Calculated properties

crystal  symmetry  system  functional  remark  result
(101) surface of α-cristobalite SiO₂ with 4.9 Q³ silanols per nm²  -  reaction O-Al(iBu)2* → O-AlH(iBu)* + Me2C=CH2 (β-hydride elimination; following O-H* + Al(iBu)3 → O-Al(iBu)2* + isobutane; the grafted Al is bonded to one O and one OH of the surface), 1.63 nm² supercell  transition-state theory on r2SCAN+rVV10  not checked against measurements; a higher saddle may lie on the way; the products lie above the transition state  log₁₀(k/s⁻¹) for barrier crossing at 100 °C -7.9; log₁₀(k/s⁻¹) for barrier crossing at 200 °C -3.4; log₁₀(k/s⁻¹) for barrier crossing at 300 °C -0.4; log₁₀(k/s⁻¹) for barrier crossing at 400 °C 1.7
reaction 6 AlH3(N(CH3)3)(g) + 1/3 Ru3(CO)12(g) → RuAl6(s) + 6 N(CH3)3(g) + 4 CO(g) + 9 H2(g)  -  -  rev-vdW-DF2  this method missed its lab check, putting depositions too far uphill  E_elec(products) − E_elec(reactants) 1.09 eV; reaction free energy at 200 °C with each gas at 1 bar -7.10 eV; reaction free energy at 300 °C with each gas at 1 bar -8.68 eV; reaction free energy at 400 °C with each gas at 1 bar -10.26 eV
Al2SbAs  P-4m2  Re on Al's site, an ordered alloy  r2SCAN+rVV10 with HSE06 band edges  -  zero-phonon line for electron capture in charge state +1 0.79 eV; dFC (electron capture, initial charge state +1) 0.10 eV; 300 K emission peak width (FWHM) for capture of a CBM electron by the +1 charge state 0.17 eV
amorphous In-Zn-O with In:Zn = 2:1  -  Zn atom (bonded to 4 O; 2.68 Å from the defect) at interstitial H (charge -1; as a hydroxyl; nearest metals Zn at 2.2 Å, In at 2.3 Å, In at 2.4 Å, In at 2.6 Å and Zn at 2.7 Å)  r2SCAN  such values missed their lab check; a learned potential made the glass; it may ionize in a larger cell; metals trap two of the electrons, and in HSE06 such forms are almost never as stable as charge +1; includes a lasting rearrangement of the glass  C_Q(⁶⁷Zn) -25.8 MHz; EFG tensor asymmetry 0.78
a-In–Ga–Zn–O with cation ratio In:Ga:Zn = 3:2:1  -  In atom (bonded to 5 O; 3.64 Å from the defect) at interstitial H (charge -1; as H on metal; nearest metals Ga at 1.7 Å, Ga at 1.9 Å, Ga at 2.8 Å, Ga at 2.9 Å and In at 3.3 Å)  LAK on r2SCAN geometries  such values missed their lab check, which had only other elements; a learned potential made the glass; usually not the lowest form at this charge  indium-115 quadrupolar coupling C_Q -343 MHz
monoclinic HfO2  P21/c  Si on Hf's site next to a vacancy of O, on the O site with 3 Hf neighbours at a mean 2.08 Å, net spin 1 μB at charge +1 and 0 μB at charge 0, in a metastable form at charge +1  HSE06 + one-dimensional multiphonon theory  one charge is never the lowest (negative U); near or past the s-wave limit, so it only shows fast capture; depends on where the coupling is taken; such values missed their lab check badly, and real capture can be far faster  electron capture cross section by direct multiphonon emission at room temperature for the defect in charge state +1 1.6e-14 cm²; electron capture cross section by direct multiphonon emission at 150 K for the defect in charge state +1 1.1e-14 cm²; electron capture cross section by direct multiphonon emission at 450 K for the defect in charge state +1 2.4e-14 cm²; direct multiphonon rate coefficient for electron capture at room temperature into the defect with initial charge q = +1 1.5e-07 cm³/s; thermal activation energy of σn near 300 K, electron capture at q = +1 0.02 eV
zinc-blende Si₀.₅Ge₀.₅  F4̄3m  point defect Coᵢ, an ordered alloy, charge 0, spin 3/2, about Td symmetry, nucleus: Si with 4 Ge at 2.40 Å, 9.9 Å from the atom with the most spin, mean of 12 alike  HSE06  the isotropic part lacks core polarization  smallest-magnitude principal value of the ²⁹Si hyperfine tensor -1.13 MHz; intermediate-magnitude principal value of the ²⁹Si hyperfine tensor -1.24 MHz; silicon-29 hyperfine interaction along the principal axis of strongest coupling -1.50 MHz
arsenic on the gallium site near the Al₂O₃/arsenic-terminated GaAs(001) interface  -  2.5 Å into the GaAs from interface 2, the lower As-terminated (001) face of GaAs against Al2O3, at a site bonded to 4 As, Fermi level at the VBM of GaAs, against grey As and α-Ga  r2SCAN  one site in one model; not checked against measurements  defect formation energy E_f for q = +2 1.83 eV; defect formation energy E_f for q = +1 1.70 eV; defect formation energy E_f for q = 0 1.62 eV
V_O near the interface of amorphous SiO₂ deposited on monolayer MoS₂  -  z = 5.1 Å into a-SiO₂ (z = 0 at interface 1), bonding neighbors: 2 Si  HSE06+D3(BJ)  one site in one model  total spin moment in charge state +1 1 μ_B; shortest Si–Si internuclear distance across the vacancy with defect charge q = +1 3.51 Å; maximum on-site spin moment from Hirshfeld partitioning, on Si, charge state +1 0.61 μ_B
a-In–Ga–Zn–O with cation ratio In:Ga:Zn = 10:1:1  -  In atom (bonded to 5 O; 3.52 Å from the defect) at an O vacancy holding one H (charge -1; as H on metal; the missing O was bonded to 2 In and 1 Ga; nearest metals In at 1.6 Å, In at 2.1 Å, Ga at 2.4 Å, Zn at 3.6 Å and In at 3.9 Å)  r2SCAN  not checked against measurements; a learned potential made the glass; it may ionize in a larger cell; metals trap two of the electrons, and in HSE06 such forms are almost never as stable as charge +1; without the cell's charged background, about 0.2 eV higher per unit of positive charge; with the core hole its sign may differ  initial-state ΔBE(In 1s) vs. the In mean in the defect-free film 0.19 eV; initial-state In 1s core-level shift (CLS) from the same atom's binding energy in the pristine structure 0.00 eV
silicon-I  -  Bi_Si-Siᵢ pair, charge 0, spin 1/2, about Cs symmetry, nucleus: Si with 3 Si at 2.29 to 2.34 Å and 1 Bi at 2.53 Å, part of the defect, 2.53 Å from the atom with the most spin  PBEsol on HSE06 geometries  the isotropic part lacks core polarization  Fermi-contact hyperfine coupling a for silicon-29 3.68 MHz; anisotropic HF interaction constant b for ²⁹Si (defined by A∥ = a + 2b) -1.03 MHz
amorphous In-Zn-O with In:Zn = 1:5  -  Zn atom (bonded to 4 O; 2.28 Å from the defect) at interstitial H (charge +1; as a hydroxyl; nearest metals Zn at 2.2 Å, Zn at 2.3 Å, Zn at 2.4 Å, Zn at 2.5 Å and Zn at 2.6 Å)  LAK on r2SCAN geometries  such values missed their lab check; a learned potential made the glass  C_Q(⁶⁷Zn) -16.0 MHz